First-principles data

With DFT-PBEsol, we obtain for PdCoNi6 (Pmm2) a theoretical density of 9.770 g/cm³, a mean nearest-neighbour (NN) spacing of 2.443 angstrom, a cell parameter a of 4.060 angstrom, a unit-cell parameter b of 5.021 angstrom, a lattice parameter c of 4.315 angstrom and an average distance from the Pd site to its 12 nearest neighbors of 2.521 angstrom. Calculations on TiZnBr₆ (Fm-3m) with DFT-PBEsol yield a theoretical density of 3.781 g/cm³, a mean nearest-neighbour (NN) spacing of 2.504 angstrom, a cell parameter a of 10.13 angstrom and an average distance from the Br site to its 2 nearest neighbors of 2.534 angstrom. With DFT (r2SCAN), we obtain for W₅Ta₂Al (Pm) a theoretical density of 16.69 g/cm³, a mean nearest-neighbour (NN) spacing of 2.734 angstrom, a cell parameter a of 5.511 angstrom, a unit-cell parameter b of 4.499 angstrom, a lattice parameter c of 5.532 angstrom and a lattice angle β of the conventional cell of 108.4 deg. Calculations on In7As3Sb4 (R3) with DFT (r2SCAN) yield a theoretical density of 5.582 g/cm³, a mean nearest-neighbour (NN) spacing of 2.714 angstrom, a cell parameter a of 11.90 angstrom, a lattice parameter c of 11.03 angstrom and an average distance from the In site to its 4 nearest neighbors of 2.758 angstrom.